Crystal; Space group; Case; Method; Result
Co2B3; P6_3/mmc; in the Ru2B3 lattice; DFT-PBEsol; DOS within ~0.2 eV of E_F 0.755 states/eV per atom
Y4AsN2Se; P2/m; -; DFT-r2SCAN; "DOS within ~0.2 eV of E_F 0.241 states/eV per atom; G_H 74.40 GPa; VRH Young's modulus 183.8 GPa; ν_VRH 0.235; speed of sound (longitudinal, polycrystalline) 6.050 km s⁻¹; transverse sound velocity v_t of the polycrystalline aggregate 3.560 km s⁻¹"
MgIn2; I4/mmm; -; DFT-r2SCAN; "DOS within ~0.2 eV of E_F 0.419 states/eV per atom; Fermi velocity averaged over the Fermi surface 11.65 10⁵ m/s"
PdZrF6; R-3; at 6 GPa; LDA (VWN); DOS within ~0.2 eV of E_F 1.075 states/eV per atom
Ce2N2Cl5; Cmmm; -; GAM; DOS within ~0.2 eV of E_F 1.175 states/eV per atom
VCr2; P2_1/m; -; SCAN; DOS within ~0.2 eV of E_F 0.598 states/eV per atom
Ti2Se3; R-3m; uniaxial strain ε = +1% along [11-20]; DFT (LDA); DOS within ~0.2 eV of E_F 0.904 states/eV per atom
TaIr3Al2; P4/mmm; at a pressure of 5 GPa; optB86b-vdW; DOS within ~0.2 eV of E_F 0.263 states/eV per atom